Task: estimate the DFT (r2SCAN) result for trigonal Zn2Al (space group No. 164).
Answer: enthalpy of formation 0.0 eV per atom

Task: estimate the DFT (r2SCAN) result for tetragonal NpOS (space group No. 129).
Answer: volume-specific absorption cross-section σ_abs/V of a small sphere in H₂O (400–700 nm) 10 μm²/μm³ and volume-specific absorption cross-section σ_abs/V of a small sphere in H₂O (700–1350 nm) 3.8 μm²/μm³

Q: What does DFT (r2SCAN) give for monoclinic V3Al2 (space group No. 15)?
A: The volume per atom is 14 Å³ per atom.

Q: What does r2SCAN+U give for PbCoPtO6 (space group P-31c)?
A: The magnetic moment is 0.1 Bohr magnetons per atom.

Task: estimate the r2SCAN+rVV10 result for triclinic C9H9CuNO2S (space group No. 2).
Answer: rate of change of the band gap with pressure -45.0 meV/GPa, calculated dE_g/d ln V 0.61 eV, calculated direct-gap volume deformation potential aV 0.40 eV and hydrostatic bulk modulus 13.5 GPa

Q: What does r2SCAN+U give for monoclinic RbTiP2O7 (space group No. 14)?
A: The enthalpy of formation is -2.8 eV per atom.

Q: What does DFT (r2SCAN) give for tetragonal Ag2HgF8 (space group No. 124)?
A: The average electron effective mass is 2.20 m₀.

Task: estimate the DFT (r2SCAN) result for tetragonal Pt2TaGa (space group No. 123).
Answer: enthalpy of formation -0.6 eV per atom

Q: What does r2SCAN+rVV10 give for triclinic C16H14N4NiO6S4 (space group No. 2)?
A: The conduction-band effective mass 7° off the bc-plane normal is 1.5 m₀, the me* at 14° from the (010) plane normal is 6.6 m₀ and the effective electron mass at 10° to the c direction is 13 m₀.

Q: What does DFT (r2SCAN) give for Ba6ZnIn2 (space group P42/mnm)?
A: The local magnetic moment on Zn is -0.18 μ_B and the local magnetic moment on In is -0.08 μ_B.

Task: estimate the DFT (r2SCAN) result for WNi12Sn3 (space group P4/mmm).
Answer: W 5d PDOS at EF (states/eV/W atom) 1.97, Ni 3d PDOS at EF (states/eV/Ni atom) 0.58, Sn 5s PDOS at EF (states/eV/Sn atom) 0.012 and Sn 5p PDOS at EF (states/eV/Sn atom) 0.34

Q: What does DFT (r2SCAN) give for BaSmTcN4 (space group P21/m)?
A: The electron density-of-states effective mass is 2.5 m₀, the effective density of states at the conduction band edge at room temperature is 1e+20 per cm³, the gap to the next-higher conduction band is 0.50 eV, the hole effective mass mh* is 2.5 m₀, the m*_DOS,h is 3.9 m₀ and the valence band effective density of states Nv at room temperature is 1.9e+20 per cm³.

Q: What does DFT (r2SCAN) give for tetragonal Y4NiZn3 (space group No. 123)?
A: The Re εr at 633 nm wavelength is 0.51 and the absorptive part ε2 of the complex permittivity for 633 nm light is 14.

Task: estimate the DFT (r2SCAN) result for orthorhombic YZn2Ga (space group No. 38).
Answer: Ga 4p electron count per atom (filled states) 2.8 and DOS-weighted average of E − EF over occupied Ga 4p states -3.01 eV

Q: What does DFT (r2SCAN) give for V6MnIn (space group Pm-3)?
A: The enthalpy of formation is 0.0 eV per atom.

Q: What does DFT (r2SCAN) give for tetragonal LuNi2Si2 (space group No. 139)?
A: The absolute value of eQV_zz/h at the nickel nucleus is 1.05 MHz, the maximum nickel nuclear quadrupole resonance (NQR) frequency is 0.523 MHz, the Vzz at the Si nucleus is 1.63 ×10²¹ V/m² and the ηQ(Si) is 0.00.

Task: estimate the DFT (r2SCAN) result for cubic Fe2ZrAl (space group No. 225).
Answer: unscreened plasma energy of the conduction electrons 2.99 eV, lowest plasmon energy ħω_pl 16.72 eV, solar absorptance of an opaque sample 45 %, visible light transmittance of a 10 nm film 29 % and average interband ε₂ between 800 and 2500 nm 37

Task: estimate the DFT (r2SCAN) result for Mg3In4Ga (space group I4/mmm).
Answer: In 5s electron count per atom (filled states) 1.4, DOS-weighted average of E − EF over occupied In 5s states -5.26 eV, In 5p electron count per atom (filled states) 2.4, DOS-weighted average of E − EF over occupied In 5p states -3.27 eV, Ga 4s electron count per atom (filled states) 1.5 and DOS-weighted average of E − EF over occupied Ga 4s states -5.09 eV

Q: What does DFT (r2SCAN) give for trigonal Nb10Ga6N (space group No. 162)?
A: The R at λ = 450 nm is 51 %, the R at λ = 550 nm is 55 %, the R at λ = 633 nm is 58 % and the R at λ = 650 nm is 59 %.

Task: estimate the DFT (r2SCAN) result for orthorhombic Fe5Pt6Al (space group No. 65).
Answer: volume per atom 14 Å³ per atom

Task: estimate the DFT (r2SCAN) result for hexagonal Ta2SnB (space group No. 194).
Answer: Ta 5d PDOS at EF (states/eV/Ta atom) 0.77, Sn 5s PDOS at EF (states/eV/Sn atom) 0.030, Sn 5p PDOS at EF (states/eV/Sn atom) 0.21 and B 2p PDOS at EF (states/eV/B atom) 0.072

Q: What does r2SCAN+rVV10 give for 155Gd Mössbauer spectroscopy of triclinic RbGdP2S6 (space group No. 2)?
A: The Gd isomer shift relative to the SmPd3 source is 0.60 mm/s, the quadrupolar coupling constant at the Gd nucleus is 4.12 mm/s, the Vzz at the Gd nucleus is 9.36 ×10²¹ V/m² and the ηQ(Gd) is 0.51.

Q: What does DFT (r2SCAN) give for orthorhombic Fe2Rh3Pd3 (space group No. 47)?
A: The ωp is 5.46 eV, the Fermi-surface rms average of vF is 4.42 ×10⁵ m/s, the ρ0λ product is 8.64 ×10⁻¹⁶ Ω m², the minimum plasma energy ħω_p is 5.02 eV, the Drude plasma energy (maximum over directions) is 5.79 eV and the best-axis ρλ is 7.59 ×10⁻¹⁶ Ω m².

Q: What does r2SCAN+rVV10 give for Na2LiHgCl5 (space group Cmc21)?
A: The energy above the convex hull is 44 meV atom⁻¹, the cohesive energy is 2.91 eV per atom, the theoretical density is 3.54 g/cm^3 and the formation energy with SOC is -1.661 eV per atom.